Within GFN1-xTB (tight binding), B4N3As (Pmm2) (remark: doubtful: it relaxed to a cell whose proportions differ from the given one's by over 8%) is found to have a mean atomic volume of 10.3 Å3/atom. Ba3ZrTi2O9 (P4/mmm) (+1.5% shear strain between [100] and [001]) was studied in r2SCAN, where its calculated minimum direct band gap equals 2.301 eV. CuAu-I ordered In0.5Ga0.5As was studied in PET-OMAD-S+D3(BJ) (machine-learned potential), where its elastic stiffness coefficient c44 equals 38.48 GPa, its Poisson's ratio (Hill) equals 0.303, its hardness (Vickers, empirical estimate) equals 4.322 GPa, its aggregate compressional wave velocity VP equals 4.236 km s⁻¹, its aggregate shear-wave velocity VS equals 2.253 km s⁻¹ and its θD from the mean sound velocity equals 257.6 K. Within vdW-DF-C09, ordered Zr0.5Ti0.5S1.5Se0.5 (P3m1) (shear strain of +3.6% between the [1-100] and [0001] directions) is found to have a strain energy of 1.633 meV atom⁻¹ and a stress in shear of 0.726 GPa.